DFT results

Crystal & Space group & measured & Functional & Result \\
\hline
Ba2Al2O5 & No. 61 & - & HSE06 & net moment 0.0 μB/atom \\
BaGaBi2 & No. 63 & - & r2SCAN & net moment 0.0 μB/atom \\
CrB-type HfAl & - & - & r2SCAN & spin polarisation of the current, negative for the minority spin 0.00 %; lowest plasma frequency of any direction 3.60 eV; highest plasma frequency of any direction 6.51 eV; resistivity times mean free path 12.7 10⁻¹⁶ Ω m²; resistivity times mean free path, along the best axis 7.1 10⁻¹⁶ Ω m²; resistivity times mean free path, along the worst axis 21.1 10⁻¹⁶ Ω m² \\
Sc3As2Se & No. 71 & - & r2SCAN & product of λ and the phonons' mean square energy in r2SCAN, with any correction for spin-orbit coupling 128 meV²; logarithmic mean energy of the phonons that couple 23.2 meV \\
DyNi3Be2 & No. 191 & - & r2SCAN & density 8.17 g/cm³; energy above competing phases -22 meV/atom; states at Fermi level 0.42 per eV per atom \\
orthorhombic ZnSiN2 & Pna21 & ZnSiN2 (Pna21): refractive index = 2.18 (film, at 676.4 nm, in the basal plane, TM guided mode, assumed to be n_y) & r2SCAN, of the electrons alone, at long wavelengths & birefringence 0.041; refractive index 2.189 \\
Cd2ZnTe3 & No. 44 & - & HSE06, with r2SCAN's spin-orbit correction & calculated band gap in the photodiode 1.48 eV \\
AcSeBr & P21/c & - & r2SCAN+rVV10 & energy of formation -2.4 eV/atom \\